| Crystal | Space group | Case | Theory | IP [eV] |
|---|---|---|---|---|
| Mo5Se8Te2 | - | neutral Se vacancy (site 7 of 8) in a sheet, 30-atom simulation cell | HSE06@PBE | 5.25 |
| HfGeO4 | #125 | (100) surface plane, thickness t = 12.7 Å | r2SCAN+D3(BJ)-ATM | 7.86 |
| BiAlTe3 | #11 | (010) surface plane, thickness t = 8.3 Å | MS0 | 5.30 |
| Cd3ZnS3Te | P3m1 | (11-20) surface, 4.1 Å film | PBEsol | 6.00 |
| Zr2Se3Te | - | isolated sheet | r2SCAN+rVV10 | 5.59 |
| LiBaBi | P4/nmm | (100) surface, 14.9 Å film | LDA | 2.99 |
| MgPbS2 | R-3m | (11-20) surface, 7.8 Å film | r²SCAN | 5.37 |
| MgZnO2 | #115 | (100) surface plane, thickness t = 8.1 Å | r2SCAN+D3(BJ)-ATM | 5.75 |